DFT results

[r²SCAN+U] Nd2NiMnO6 (C2/m): average volume per atom = 11.3 Å^3/atom